Simulation summary

When α-MnTe (P63/mmc, no. 194) is calculated with HSE, the calculated energy gap is 1.32 eV. When MnTe (P63/mmc) is measured, the optical gap is 1.3 eV (NiAs type, approximate value).
We ran r²SCAN on orthorhombic ZnPdScF7 (C2221, no. 20) and found that its ρ is 4.45 g/cc, its decomposition energy ΔE_d (compound minus competing phases) is 33 meV/atom and its cohesive energy of the solid is 4.45 eV/atom.
We ran r²SCAN+rVV10 on Fr5InTe4 (I222) and found that its ρ is 5.09 g/cc and its decomposition energy ΔE_d (compound minus competing phases) is 40 meV/atom.
We ran r²SCAN on trigonal Nb6Mn6BeSi3As2 (P321, no. 150) and found that its average volume per atom is 14.5 A^3/atom.
We ran r²SCAN on tetragonal Ta2VNi6Ga3 (I4/mmm, no. 139) and found that its ρ is 10.69 g/cc, its decomposition energy ΔE_d (compound minus competing phases) is 37 meV/atom, its cohesive energy of the solid is 5.09 eV/atom and its density of states at the Fermi level is 0.59 per eV per atom.
We ran r²SCAN on tetragonal TaRh6Sb (P4/mmm, no. 123) and found that its ΔE_f is -0.47 eV/atom.
When monoclinic HoFeC2 (Cc, no. 9) is calculated with r²SCAN (remark: 4f moments left out), the max. atomic moment is 1.51 μB, the magnetisation μ_0M is 0.00 T, the absolute value of the spin polarization at E_F is 0.00 % and the energy advantage of parallel spin alignment over the best alternative arrangement is -84 meV per magnetic atom.
We ran r²SCAN+rVV10 on the (101) surface of CaPm2TlN (P4/mmm) and found that its E_surf is 1.30 J/m2.
We ran r²SCAN on a monoclinic Ca6Mg3Al(001) slab (P21/m, no. 11) and found that its E_surf is 0.61 J/m2.
We ran HSE on orthorhombic In5Al7O18 (P2221, no. 17) and found that its calculated energy gap is 4.32 eV.
We ran HSE on orthorhombic Cs2CoO3 (Cmcm, no. 63) and found that its ΔE_f is -1.28 eV/atom.
When NaTiSe2 (R-3m) is calculated with r²SCAN, the average volume per atom is 21.2 A^3/atom.
When tetragonal YNb2Al4 (I4/mmm, no. 139) is calculated with r²SCAN+DMFT at 600 K with a fixed double counting, paramagnetic, the PM-state E_gap (DMFT) is 0.0 eV, the DMFT mass enhancement is 1.06, the Sommerfeld parameter γ per f.u. in dynamical mean-field theory (DMFT) is 7.7 mJ/(mol K²), the max. local √⟨m_z²⟩ (DMFT) is 1.74 μB and the largest screened local moment along one axis from paramagnetic DMFT is 0.12 μB.
When Y7B (R-3m) is calculated with r²SCAN, the average volume per atom is 29.2 A^3/atom.
When the (101) surface of In2GePo (I-42d) is calculated with r²SCAN+rVV10, the E_surf is 0.62 J/m2.
When tetragonal Mn2CuGa (P4/mmm, no. 123) is calculated with r²SCAN, the energy advantage of parallel spin alignment over the best alternative arrangement is -18 meV per magnetic atom.
We ran AFQMC on cohesion (with the RPA's size correction) on YSc(BO3)2 (R-3) and found that its E_coh (AFQMC) is 7.06 eV/atom and its fraction of the cohesive energy due to electron correlation is 26 %.
When triclinic CrNbRuSe6 (P-1, no. 2) is calculated with r²SCAN+rVV10, the ρ is 6.27 g/cc, the decomposition energy ΔE_d (compound minus competing phases) is 50 meV/atom, the cohesive energy of the solid is 4.43 eV/atom and the density of states at the Fermi level is 0.26 per eV per atom.
When chernovite (YAsO4) is calculated with an optimally tuned hybrid with spin-orbit coupling, the calculated energy gap is 7.41 eV.
When ScIrB2 (Pnma) (no spin) is calculated with r²SCAN, the ΔE_f is -0.70 eV/atom.
When orthorhombic NiSc2O5 (Pbcn, no. 60) is calculated with r²SCAN+U, the average volume per atom is 10.2 A^3/atom.
We ran r²SCAN+U on orthorhombic Fe2Ti8O19 (Amm2, no. 38) and found that its modulus of rigidity is 82 GPa and its Young's modulus is 214 GPa.
We ran PBEsol+DMFT at 600 K with a fixed double counting on monoclinic Cu2V6O15 (C2/m, no. 12) (double counting: fixed, bands: pbesol, kelvin: 600) and found that its magnetic-ion character at the poorer band edge in DMFT, set to 0 if gapless or if a wide band determines the gap is 0.00 %.
We ran r²SCAN on a tetragonal LuMn2Al4(101) slab (I4/mmm, no. 139) and found that its work function is 3.52 eV.
We ran r²SCAN on the (01-15) surface of NiTh5N4 (R3m) (no spin) (remark: perhaps lowered by a distortion) and found that its E_surf is 1.08 J/m2.
When SrNb2O5 (P21) is calculated with r²SCAN, the ρ is 5.47 g/cc, the decomposition energy ΔE_d (compound minus competing phases) is 16 meV/atom, the cohesive energy of the solid is 6.62 eV/atom and the density of states at the Fermi level is 0.10 per eV per atom.
We ran r²SCAN on a monoclinic BaBe(BF4)F3(101) slab (P21, no. 4) and found that its E_surf is 0.31 J/m2.
When hexagonal RbBeSb (P63/mmc, no. 194) is calculated with r²SCAN+rVV10, the magnetic moment per atom is 0.00 μB per atom.
When a hexagonal TaBeB(10-12) slab (P63/mmc, no. 194) is calculated with r²SCAN, the E_surf is 3.43 J/m2.
We ran r²SCAN on orthorhombic Cr2SiO4 (Fddd, no. 70) and found that its ΔE_f is -2.34 eV/atom.
We ran r²SCAN on rhombohedral Ta3Nb2Ir15 (R-3m, no. 166) and found that its incompressibility is 347 GPa.
We ran r²SCAN+rVV10 on monoclinic Cr2Te2O9 (C2/c, no. 15) and found that its ΔE_f is -1.56 eV/atom.